Calculated properties

With PBEsol, we obtain for Ag3 Pd1(1 0 0) surface (Pmmn, No. 59) (film 9.3 angstroms in thickness) a surface energy of 1.15 J/m².
With LDA, we obtain for a (112̄0)-oriented surface of RbBiF₆ (rubidium hexafluorobismuthate) (R3̄, No. 148) (film 15.7 angstroms in thickness) (remark: doubtful: it includes the strain energy of another functional's geometry) a surface energy of 0.16 J/m².
With HSE12s, we obtain for Mo4 Ni1 Ta5(1 1 0) surface (P4/mmm, No. 123) (film 9.0 angstroms in thickness) (remark: doubtful: it includes the strain energy of another functional's geometry) a surface energy of 2.86 J/m².
With r2SCAN, we obtain for Ca1 In2(112̄0) surface (P6₃/mmc, No. 194) (film 7.3 angstroms in thickness) (remark: doubtful: the cells may differ in a second way, such as a distortion that only some of them made, so their differences needn't come from the stated change) a surface energy of 0.81 J/m².
With HSE06, we obtain for Cr1 N2 W1(112̄0) surface (R3m, No. 160) (film 4.3 angstroms in thickness) (remark: not the ground state; doubtful: it includes the strain energy of another functional's geometry) a surface energy of 2.36 J/m².
With LDA, we obtain for Ge1 Pt1 Te1(1 0 0) surface (Pca2₁, No. 29) (film 12.5 angstroms in thickness) (remark: doubtful: it includes the strain energy of another functional's geometry) a surface energy of 1.09 J/m².
Calculations on ordered Mg₀.₂₅Zn₀.₇₅Se₀.₂₅Te₀.₇₅(0 1 0) surface (Cm, No. 8) (film 10.7 angstroms in thickness) with r2SCAN+D3(BJ) (remark: doubtful: it includes the strain energy of another functional's geometry) yield a surface energy of 0.40 J/m².
With HSE06, we obtain for Ni2 Sb1 Sn1(112̄0) surface (P6̄m2, No. 187) (film 3.9 angstroms in thickness) (remark: doubtful: it includes the strain energy of another functional's geometry) a surface energy of 1.11 J/m².
With r2SCAN+rVV10, we obtain for Ca1 Zn1(1 1 0) surface (Pm3̄m, No. 221) (film 5.1 angstroms in thickness) a surface energy of 0.78 J/m².
With HSE06, we obtain for C1 Ge1 Si1(1 1 0) surface (I4₁md, No. 109) (film 14.2 angstroms in thickness) (remark: doubtful: it includes the strain energy of another functional's geometry) a surface energy of 1.46 J/m².
Calculations on Ge2 Nb1 Si4 W2(1 1 0) surface (I4mm, No. 107) (film 4.6 angstroms in thickness) with r2SCAN+SOC (remark: doubtful: it includes the strain energy of another functional's geometry) yield a surface energy of 1.99 J/m².
Calculations on the (001) surface of Ti3B3N (Cmcm) (7.5 Å film) with HSE06 (remark: doubtful: it includes the strain energy of another functional's geometry) yield a surface energy of 3.51 J/m².
With HISS+SOC, we obtain for the (010) surface of WRuCu2Al6 (Amm2) (8.5 Å film) (remark: doubtful: it includes the strain energy of another functional's geometry) a surface energy of 1.49 J/m².
Calculations on Ba1 Cs2 S4 Sn2(0 1 0) surface (C2/m, No. 12) (film 8.3 angstroms in thickness) with PBEsol yield a surface energy of 0.25 J/m².
Calculations on Ag1 Mg3 Sr4(1 1 0) surface (P4/mmm, No. 123) (film 5.7 angstroms in thickness) with HISS (remark: doubtful: it includes the strain energy of another functional's geometry) yield a surface energy of 0.44 J/m².
With HSE06, we obtain for Ba2 Br2 C1 N2(0 1 0) surface (C2/m, No. 12) (film 4.6 angstroms in thickness) a surface energy of 0.27 J/m².